Computed values

amorphous SiO2 with 4.1 OH per nm², reaction O-H* + MoOF4 → O-MoOF3* + HF at a full inhibitor layer of acetic acid (bound by AcOH + OH* → C2H3O2* + H2O; 3.4 per nm²), less one molecule per cell,, 1.45 nm² cell, gas at 10 Pa
functional: transition-state theory on HSE06-D3(BJ)//r2SCAN+rVV10
remark: not checked against measurements; one patch of a glass that a learned potential made; the slab has a lower form; with estimated vibrations
lg(k/s⁻¹) for the reaction starting from the adsorbed state, 400 °C: 5.3

gas-phase reaction WOI4 → WOI3 + I
functional: ωB97M(2)//PBE0-D3(BJ)
remark: not checked against measurements
reaction enthalpy at 298 K: 123.0 kJ mol⁻¹

gaseous NiHI⁻, anion of: hydridoiodonickel
functional: ωB97M-V//ωB97X-D3(BJ)
ground-state multiplicity: 2

the reaction Ni(EtCp)* + H* → Ni* + EtCpH* on Ni-terminated δ-Ni2Si(100) (axes b < a < c), EtCpH: 1-ethylcyclopentadiene
functional: r2SCAN+rVV10//rev-vdW-DF2
remark: the same calculation in rev-vdW-DF2 missed its lab check; the saddle is only one stage's, and another may be higher; DFT didn't follow the whole path
activation energy Ea (reference: reactants adsorbed separately): 0.85 eV